Compound, Space group, Case, Method, Remark, Result
Ag4SiSe4, Cm, -, r²SCAN, -, shortest interatomic distance 2.298 angstrom
TaTi3Ru4, "Im-3m, cubic", -, GGA-PBEsol, -, volume 14 A^3/atom
RhNi4Cu4, "I4/mmm, tetragonal", -, PBEsol+DMFT, -, maximum dynamically screened moment of a d shell in the paramagnetic state 0.268 Bohr magnetons; largest unscreened (instantaneous) d-shell local moment 1.170 Bohr magnetons; quasiparticle mass enhancement factor m*/mb 1.827
Zr2Zn2GaAl, -, "(11-20) film, about 8 Å thick, with In for the outermost Al", AM05, -, work function 4.1 eV
Sr3Ir4Sn4, I-42m, "neutral Sn vacancy, 33-atom cell, from the pure elements", r2SCAN+SOC, doubtful: it includes the strain energy of another functional's geometry, formation energy 3.0 eV
Ti2VNb2Cr2, "C2/m, monoclinic", -, r²SCAN, -, volume 15 A^3/atom
Mn2ZrGe2, -, "(100) film, about 8 Å thick (on the ordered crystal's own axes)", r²SCAN, -, net magnetization 1.5 μB per atom
zinc-blende SiGe, F-43m, "Au substituting for Si, 12.5% Au", r²SCAN, doubtful, cell spin magnetic moment 0.282 Bohr magnetons; largest local magnetic moment (spin contribution) 0.039 Bohr magnetons
BaZrF6, Cmme, -, vdW-DF-cx, doubtful: it relaxed to a cell whose proportions differ from the given one's by over 8%, formation energy per atom -4.2 eV/atom
ScAgZn2, "Fm-3m, cubic", "(110) surface, 18.0 Å thick film", r2SCAN+SOC, doubtful: it includes the strain energy of another functional's geometry, specific surface energy 1.3 J/m2
ordered Sn0.2Ge0.4Si0.4, "C2/m, monoclinic", "(001) surface, H-passivated thin film, t = 11.0 Å", HSE, -, theoretical bandgap energy 1.4 eV
BaHg2, "Imma, orthorhombic", "neutral barium vacancy, calculated in a cell of 24 atoms", BLYP, -, density of states N(E) averaged over approximately EF ± 0.4 eV 0.683 states/eV per atom
TiNbFe4, "P-3m1, trigonal", "(10-10) surface, 4.0 Å thick film", PBEsol+SOC, doubtful, density of states N(E) averaged over approximately EF ± 0.2 eV 1.407 states/eV per atom; largest local magnetic moment (spin contribution) 2.326 Bohr magnetons; highest atom-resolved orbital moment mL in absolute value 0.082 Bohr magnetons
WCoPt2, "I4/mmm, tetragonal", "(100) surface, 7.5 Å thick film", r²SCAN, -, nearest-neighbor distance averaged over all atoms 2.626 angstrom; geometric slab thickness excluding atomic radii 5.805 angstrom; shortest interatomic distance 2.601 angstrom
CdI2-type ZrTe2, -, "iridium replacing zirconium, 1 in every 9 substituted", GGA-PBEsol, -, density of states N(E) averaged over approximately EF ± 0.4 eV 0.307 states/eV per atom
Ag4CdGe2S7, Cc, "Se substituting for Ge (site 2 of 2), 1 in 4", AM05, doubtful: it includes the strain energy of another functional's geometry, substitution energy 2.3 eV
Ba2YB2O6Cl, "P21/m, monoclinic", "neutral barium vacancy (15-fold site), calculated in a cell of 48 atoms", r²SCAN, -, average outward displacement of the defect's nearest neighbors 0.121 angstrom; maximum displacement of a host atom from its unrelaxed position 0.402 angstrom
KHBrI, "Pm, monoclinic", "neutral native potassium interstitial, calculated in a cell of 48 atoms", DSH, doubtful, cell spin magnetic moment 1 Bohr magnetons
CoAlGe, "P4/nmm, tetragonal", "(100) surface, 11.7 Å thick film", optB86b-vdW, -, net magnetization 0.0 μB per atom
Au3Sb2, "Pbam, orthorhombic", "(010) surface, 4.2 Å thick film", HSE, doubtful, density of states N(E) averaged over approximately EF ± 0.2 eV 0.277 states/eV per atom
Zr2In9, "P-3m1, trigonal", -, HSE, -, density of states N(E) averaged over approximately EF ± 0.4 eV 0.370 states/eV per atom
inverse Heusler Mn2CoSb, -, "(110) surface, 4.2 Å thick film", PBEsol+SOC, -, density of states N(E) averaged over approximately EF ± 0.2 eV 0.892 states/eV per atom; largest local magnetic moment (spin contribution) 3.662 Bohr magnetons; highest atom-resolved orbital moment mL in absolute value 0.059 Bohr magnetons
Ca3Au2Zn9, "C2/m, monoclinic", -, HISS, -, density of states N(E) averaged over approximately EF ± 0.4 eV 0.309 states/eV per atom
Nb2Rh9Zn, "P4/mmm, tetragonal", -, WC, -, density of states N(E) averaged over approximately EF ± 0.4 eV 0.872 states/eV per atom
TiV2WN2, Imm2, "(010) surface, 6.3 Å film", r²SCAN, -, nearest-neighbor distance averaged over all atoms 1.986 angstrom; geometric slab thickness excluding atomic radii 4.636 angstrom; shortest interatomic distance 1.946 angstrom
MgSO4, I41/amd, "(100) surface, 9.9 Å film", r²SCAN, -, specific surface energy 0.4 J/m2
CaMgO2, -, "(010) film, about 9 Å thick", HSEsol, -, theoretical lowest direct band-gap energy E_dir 4.308 eV
Al7P6As, "Imm2, orthorhombic", "tin replacing aluminum (site 1 of 4), 1 in every 14 substituted", r2SCAN+D3(BJ)-ATM, -, substitution energy 2.3 eV
ScRhAs, "P-62m, hexagonal", "(10-10) surface, 17.0 Å thick film", GGA-PBEsol, -, work function 3.5 eV
HgZn3Te4, Cm, "(010) surface, 8.7 Å film", PBEsol+D3(BJ), -, theoretical bandgap energy 1.6 eV
Pd8Al15Co, "F-43m, cubic", -, PBEsol+DMFT, -, maximum dynamically screened moment of a d shell in the paramagnetic state 1.186 Bohr magnetons; largest unscreened (instantaneous) d-shell local moment 1.750 Bohr magnetons
Ga4NAs2Sb, "I-42m, tetragonal", "(100) surface, 8.3 Å thick film", r²SCAN, -, nearest-neighbor distance averaged over all atoms 2.188 angstrom